Calculated properties

Compound & System & Theory & Remark & Quadrupole coupling C_Q of ¹⁷O [MHz] & Field-gradient asymmetry η \\
\hline
InGaZnO₄ quenched into the amorphous state at 270 K ps⁻¹ & O atom (neighbours Zn at 1.86 Å (which has 3 O), Ga at 1.92 Å (4 O), Zn at 2.14 Å (5 O), In at 2.27 Å (5 O); 3.47 Å from the defect) at an O vacancy (charge +2; the missing O was bonded to 1 In and 2 Zn; nearest metals Zn at 2.6 Å, Zn at 2.7 Å, In at 3.1 Å, Zn at 3.5 Å and Ga at 3.6 Å) & LAK on r²SCAN geometries & such values missed their lab check; a learned potential made the glass; includes a lasting rearrangement of the glass & 2.92 & 0.36 \\